First-principles data

MnAgAl2 in P4/mmm, neutral Mn vacancy, 32-atom cell / HISS / DOS within ~0.4 eV of EF: 0.236 states/eV per atom / spin polarisation of the electronic states near the Fermi level: -3.37 % / net spin magnetic moment per cell: 22.95 μ_B / largest atomic spin magnetic moment: 3.776 μ_B
IrZn2Ge in P63/mmc, (0001) face, 16.4 Å film / LDA+SOC / DOS within ~0.2 eV of EF: 0.209 states/eV per atom
HfTi4Al2C3 in R-3m, neutral vacancy on the Al sublattice, 40-atom cell, from the pure elements / r²SCAN+SOC (remark: doubtful: it includes the strain energy of another functional's geometry) / defect formation enthalpy ΔHf: 2.88 eV
ε-InSe, Al-for-Se substitution (site 1 of 2), 1 in 16 / r²SCAN+D3(BJ)-ATM (remark: doubtful: the moment doesn't fit the electron count, so bands are partly filled on this k-mesh) / net spin magnetic moment per cell: 0.767 μ_B / largest atomic spin magnetic moment: 0.165 μ_B
BaCu2HfSe4 in I222, (0 0 1) face, 4.2 Å film / HSE / theoretical Eg^dir: 3.274 eV
Sr2PdAuIn4 in Amm2, (0 1 0) face, 11.4 Å film / r²SCAN+SOC (remark: doubtful: it includes the strain energy of another functional's geometry) / surface energy γ: 0.90 J m-2
HfNbRh6 in P-6m2, Ru substituting for Rh (site 2 of 2), 1 in 18 / r²SCAN / DOS within ~0.4 eV of EF: 0.793 states/eV per atom
kosmochlor (NaCrSi2O6), neutral Na antisite on the Cr site, 40-atom cell / DD-r²SCANH (remark: doubtful) / theoretical largest spacing between adjacent energy levels near the Fermi level: 2.724 eV